DFT results

* orthorhombic Ga3In2Sb5 (Imm2), -1.2% uniaxial strain along [100]: PET-MAD-S 1.6 (machine-learned potential) energy relative to the unstrained structure 0.875 meV per atom, stress along the uniaxial loading direction (positive for tension) -0.766 GPa
* orthorhombic NbBiSn2O6 (Pmm2): MACE-MPA-0 (machine-learned potential) (remark: without LO-TO splitting) ω_max(Γ) 879 cm^-1
* tetragonal RhBiO2S (P4mm): PBE DOS within ~0.2 eV of EF 0.485 states/eV per atom
* trigonal Na3ClI2 (P-3m1), +1.5% biaxial strain in the (0001) plane: GW (G0W0@LDA) calculated smallest direct gap 5.278 eV